When LiCu5Mg3Zn4Al4Se16 (P1) is calculated with r²SCAN, the volume is 22.5 Å³/atom.

We ran r²SCAN+rVV10 on Al1 Li3 O4 Sr1 (P-1) and found that its formation enthalpy is -2.69 eV/atom.